DFT results

With r2SCAN+rVV10, we obtain for a polar o-phase (Pca21) ZrO2 (011) film with 4 layers of metal ions and vacuum on both sides (polar axis c, with 3 H2O taken up on each face and 1 × (H⁺ taken off on the positive face and H⁺ added on the negative face) per 38 Å² cell) (remark: not checked against measurements) a mean bond length of OH bound to 3 cations (at the polarization's positive face) of 2.28 Å and a mean Bader charge of OH bound to 3 cations (at the polarization's positive face) of -0.70 e.
Calculations on an M-phase (P21/c) Hf0.5Zr0.5O2 (110) film with 8 layers of metal ions and vacuum on both sides (Hf and Zr in alternate planes, with 3 HCl taken up on each face per 38 Å² cell) with r2SCAN+rVV10 (remark: not checked against measurements; sensitive to the arrangement of H) yield a mean bond length of OH bound to 3 cations (at the face with the lower vacuum level) of 2.26 Å, a mean Bader charge of OH bound to 3 cations (at the face with the lower vacuum level) of -0.67 e, a mean bond length of H2O bound to 1 cation (at the face with the lower vacuum level) of 2.14 Å and a mean Bader charge of H2O bound to 1 cation (at the face with the lower vacuum level) of -0.01 e.